{"formula": "orthorhombic ZnMg3O4", "sg": "#31", "xc": "DFT-r2SCAN", "magnetic moment per atom [μ_B/atom]": 0.0}
{"formula": "CsNi3Ge2Si2", "sg": "R-3m", "xc": "r2SCAN+rVV10", "bulk modulus K [GPa]": 41}
{"formula": "rhombohedral Sn2SrAs2(0001) surface", "sg": "#166", "xc": "r2SCAN+rVV10", "surface energy [J m-2]": 0.3}
{"formula": "tetragonal Ru2Ca2BaO7(001) surface", "sg": "#136", "xc": "RPBE", "DFT (RPBE) adsorption energy for H* [eV]": -0.47, "*OH adsorption energy ΔE from RPBE [eV]": 0.18, "ΔE(*H) − ΔE(*OH) (GGA-RPBE) [eV]": -0.65}